First-principles data

OH-terminated α-cristobalite SiO2(101), 4.9 single SiOH/nm², reaction O-Mn(EtCp)* + H2S → O-Mn(SH)* + EtCpH (co-reactant's ligand exchange; following O-H* + Mn(EtCp)2 → O-Mn(EtCp)* + EtCpH; the grafted Mn is bonded to one O and one OH of the surface), surface cell area 1.63 nm² / transition-state theory on r2SCAN+rVV10 (remark: this method missed its lab check on barriers; the products lie above the transition state) / log10 of the rate constant in s⁻¹ from the adsorbed state at 300 °C: 8.9 / log10 of the rate constant in s⁻¹ from the adsorbed state at 400 °C: 9.3
H/Si(100)-(2×1) with one H at each end of every dimer, reaction Si-H* + AlMeCl2 → Si-AlCl2* + CH4 (ligand exchange on a hydrogen-ended surface), 1.18 nm² surface cell / transition-state theory on rev-vdW-DF2//r2SCAN+rVV10 (remark: not checked against measurements) / log10 of the rate constant (s⁻¹) for reaction from the adsorbed state at 300 °C: 1.3 / log10 of the rate constant (s⁻¹) for reaction from the adsorbed state at 400 °C: 2.9
otherwise clean germanium (001)-(2×1) surface, reaction CH3* → CH2* + H* (decomposition of an adsorbed fragment; the group's H moves to a surface Ge atom that is three or more bonds from its site) at the two atoms of one dimer (Ge-CH3 and Ge-H), surface cell area 2.56 nm² / transition-state theory on HSE06-D3(BJ)//r2SCAN+rVV10 (remark: r2SCAN+rVV10 missed its lab check on barriers; a lower path may exist; may be too high, as neighbouring dimers tilt alike at a saddle) / log10 of the rate coefficient for crossing the barrier, in s⁻¹, at 300 °C: -13.5 / log10 of the rate coefficient for crossing the barrier, in s⁻¹, at 400 °C: -9.5 / log10 of the rate coefficient for crossing the barrier, in s⁻¹, at 500 °C: -6.6